Calculated properties

| compound | space group | case | method | remark | result |
|---|---|---|---|---|---|
| α-quartz silicon(IV) oxide | - | B(O) center | DFT (r2SCAN) | the spin is unsure; this charge state isn't settled | m_loc(B), q = 0, PAW-sphere projection 0.40 μB; m_loc(B), q = -1, PAW-sphere projection 0.67 μB; m_loc(B), q = -2, PAW-sphere projection 0.31 μB |
| tetragonal perovskite barium titanium oxide | - | B(Ti) center | DFT (r2SCAN) | the perfect host is probably unstable at 0 K; this charge state isn't settled | m_loc(B), q = +2, PAW-sphere projection -0.01 μB |
| wurtzite indium mononitride | P63mc, No. 186 | B(In) center | DFT (r2SCAN) | this charge state isn't settled | m_loc(B), q = +1, PAW-sphere projection 0.00 μB |
| B-tantalum(V) oxide | C2/c, No. 15 | B(Ta) center | DFT (r2SCAN) | this charge state isn't settled | m_loc(B), q = +3, PAW-sphere projection 0.00 μB; m_loc(B), q = +1, PAW-sphere projection -0.01 μB |